DFT results

MoRu3 (space group P-6m2), uniaxial [11-20] strain of +3%, laterally clamped | GGA-PBE | mean nearest-neighbour distance 2.689 Å | minimum first-shell coordination distance d_min of Mo 2.746 Å | maximum first-shell bond length around molybdenum 2.825 Å